Computed values

Q: What does r²SCAN give for Gd2Re2Ge2C (C2/m)?
A: The volume is 17.9 Å³/atom.